Computed values

At the vdW-DF2 level, Ba2ZnSbO6 (Fm-3m) shows a frequency of the lowest Γ-point optical mode (negative values denote imaginary frequencies) of 93.76 cm^-1.